{"compound": "rhombohedral CdGaSbS", "space_group": "R3m", "method": "HSE06", "highest zone-center phonon frequency of the computed cell [cm-1]": 306.2}
{"compound": "monoclinic BaSrTa₄O₁₂", "space_group": "P2/m", "method": "HSE06", "highest zone-center phonon frequency of the computed cell [cm-1]": 866.0}
{"compound": "triclinic InFeBr₆", "space_group": "P1̄", "method": "HSE06", "highest zone-center phonon frequency of the computed cell [cm-1]": 204.6}
{"compound": "Sr2TeBrCl", "space_group": "P3m1", "method": "PET-OMat-S+D3(BJ) (machine-learned potential)", "highest zone-center phonon frequency of the computed cell [cm-1]": 176.3, "formation energy referenced to the P3̄m1 phases of Sr₂TeBr₂ and Sr₂TeCl₂ [meV per atom]": 5.146}
{"compound": "tetragonal In₃Ga₅Sb₈", "space_group": "I4̄m2", "method": "r2SCAN", "highest zone-center phonon frequency of the computed cell [cm-1]": 206.2, "formation energy referenced to the F4̄3m phases of InSb and GaSb [meV per atom]": 20.51}
{"compound": "tetragonal Yb₂AgPtSb₂", "space_group": "P4̄m2", "method": "PBEsol", "highest zone-center phonon frequency of the computed cell [cm-1]": 158.0, "formation energy referenced to the F4̄3m phases of YbPtSb and YbAgSb [meV per atom]": -12.88}
{"compound": "trigonal Ca₃SrTaNbO₉", "space_group": "P3m1", "method": "PBEsol", "highest zone-center phonon frequency of the computed cell [cm-1]": 877.7}
{"compound": "FePd3", "space_group": "P4/mmm", "method": "EAM (force field)", "highest zone-center phonon frequency of the computed cell [cm-1]": 227.5}
{"compound": "tetragonal YTaAs", "space_group": "I4/mmm", "method": "r2SCAN", "highest zone-center phonon frequency of the computed cell [cm-1]": 224.4}
{"compound": "monoclinic Sb₂Ti₄O₁₁", "space_group": "C2/m", "method": "PBEsol", "highest zone-center phonon frequency of the computed cell [cm-1]": 907.3}
{"compound": "monoclinic Mg₅S₃Se₂", "space_group": "Cm", "method": "r2SCAN", "highest zone-center phonon frequency of the computed cell [cm-1]": 366.6}
{"compound": "monoclinic Mg₂CdZnTe₄", "space_group": "Cm", "method": "HSE06", "highest zone-center phonon frequency of the computed cell [cm-1]": 265.2, "formation energy referenced to the Cm phases of Cd₃ZnTe₄ and Mg₃ZnTe₄ [meV per atom]": 1.131}
{"compound": "monoclinic ZnHOF", "space_group": "Cm", "method": "r2SCAN", "highest zone-center phonon frequency of the computed cell [cm-1]": 3468}
{"compound": "monoclinic Ba₂Ag₂O₃", "space_group": "C2/m", "method": "r2SCAN", "highest zone-center phonon frequency of the computed cell [cm-1]": 597.9}
{"compound": "K2Al2Se3S", "space_group": "P1", "method": "r2SCAN", "highest zone-center phonon frequency of the computed cell [cm-1]": 485.1, "formation energy referenced to the C2 phases of KAlS₂ and KAlSe₂ [meV per atom]": 3.758}
{"compound": "wurtzite BP", "method": "HISS", "highest zone-center phonon frequency of the computed cell [cm-1]": 868.2}